Computed values

* ZrBaF6 [#67], antisite Zr on the Ba sublattice: r2SCAN with HSE06 band edges emission FWHM at 300 K for hole capture in charge state +1 0.82 eV
* LiSi2N3 [Cmc21], Li on Si's site: r2SCAN with HSE06 band edges spectral width of the emission at T = 300 K (e⁻ capture, initial q = -2) 0.68 eV
* alpha-MgSO4, substitutional Li on the Mg site: r2SCAN with HSE06 band edges (remark: further charges may be stable) spectral width of the emission at T = 300 K (e⁻ capture, initial q = 0) 0.98 eV
* V2Te2O9 [#14], substitutional Cl on the O site, 4e Wyckoff site, (x, y, z) = (0.19, 0.64, 0.95): r2SCAN with HSE06 band edges emission FWHM at 300 K for hole capture in charge state 0 0.54 eV
* Al2O3 [#33], O self-interstitial: r2SCAN with HSE06 band edges (remark: further charges may be stable) emission FWHM at 300 K for hole capture in charge state -1 0.98 eV
* Sr2YSbO6 [P21/c], Si on Sb's site: r2SCAN with HSE06 band edges (remark: further charges may be stable) spectral width of the emission at T = 300 K (e⁻ capture, initial q = 0) 0.73 eV
* NbCu3Se2S2 [#35], substitutional F on the Se site: r2SCAN with HSE06 band edges emission FWHM at 300 K for hole capture in charge state 0 0.29 eV
* orthorhombic ZrCaO3, antisite Zr on the Ca sublattice: r2SCAN with HSE06 band edges (remark: further charges may be stable) emission FWHM at 300 K for hole capture in charge state +1 0.65 eV